{"formula": "Mg2MnHgTe4", "sg": "P3m1", "case": "on the lattice of Mg2CdHgTe4", "xc": "TASK", "magnetization M [μB/atom]": 0.62}